Simulation summary

Within rev-vdW-DF2, the H/Mo(110) penetration TS (the most weakly bound atom of an adsorbed layer of 10.7 H atoms/nm² (6 per cell), with the others left on the surface, between its most stable site up to 2.15 Å deep and that 2.15 to 4.3 Å deep) is found to have a magnitude of the largest host-atom displacement from all H in the simulation cell of 0.14 Å and a substrate distortion energy E$_{dist}$ per cell from all hydrogen atoms combined of 0.46 eV.
the F adatom on the Al-terminated NiAl(100) surface (the most weakly bound atom of an adsorbed layer of 10.6 F atoms/nm² (7 per cell), with the others left on the surface, most stable site) was studied in rev-vdW-DF2 (remark: metastable, as a structure with a displaced host atom lies lower), where its magnitude of the largest host-atom displacement from all F in the simulation cell equals 0.71 Å and its substrate distortion energy E$_{dist}$ per cell from all fluorine atoms combined equals 0.62 eV.
the transition state for diffusion of F into the Si-terminated C49-TiSi2(021) surface (axes a < c < b, 1.2 F atoms/nm², between its most stable site up to 2.37 Å deep and that 2.37 to 4.73 Å deep) was studied in rev-vdW-DF2 (remark: the real surface would probably be partly covered by its own adatoms), where its largest shift in a host atom's position equals 0.78 Å and its lattice distortion energy of the host equals 2.14 eV.